Calculated properties

CCSD(T) with measured sublimation enthalpies predicts that the reaction Ir(CH2CHCH2)3(g) → Ir(s) + 2 CH2CCH2(g) + 3/2 C2H2(g) + 2 H2(g) has a reaction enthalpy at 298 K of 5.16 eV.

HSE06 on r2SCAN geometries gives an In atom (bonded to 5 O; 3.49 Å from the defect) at interstitial H (charge -1; as a hydroxyl; nearest metals Zn at 2.5 Å, In at 2.5 Å, In at 2.5 Å, In at 2.7 Å and Zn at 2.9 Å) in In-Ga-Zn oxide (amorphous, 4:2:3 metal atomic ratio) (remark: such values missed their lab check, which had only other elements; a learned potential made the glass; it may ionize in a larger cell; metals trap two of the electrons, and in HSE06 such forms are almost never as stable as charge +1) a quadrupole coupling C_Q of ¹¹⁵In of -255 MHz.